1. Ga3AlNP3 [Pmm2]: optB88-vdW computed widest gap near the Fermi level 0.796 eV, computed gap between filled and empty levels 0.796 eV
2. Zr2Ni3CuGa2 [P3m1]: r²SCAN energy of formation -0.56 eV per atom
3. In3Se (11-20) [R-3m], 9.8 Å thick film: HSE06 (remark: doubtful: it includes the strain energy of another functional's geometry) surface energy 0.32 J/m²
4. MoIr2Co [Amm2], Pt(Ir) (site 2 of 3), 1 of 16 replaced: PBEsol+DMFT largest lasting moment of a d shell in the paramagnet 0.411 μB, largest instantaneous moment of a d shell 1.768 μB
5. TlHClBr (010) [Cm], 10.0 Å thick film: r²SCAN electron affinity 2.30 eV
6. ScBi2S4Cl (010) [C2/m], 7.8 Å thick film: HSE06 computed band gap 2.60 eV
7. BaGa3Al (100) [I4mm], 13.6 Å thick film: WC (remark: doubtful) density of states within about 0.2 eV of the Fermi level 0.460 states/eV per atom
8. Ni4B4ClF19 [C2]: mBEEF (remark: not the ground state) largest spin moment on one atom 1.806 μB